DFT results

luzonite-type Ga3InP4 was studied in PBEsol, where its enthalpy of mixing ΔH_mix from the F-43m end members GaP and InP equals 21.04 meV per atom.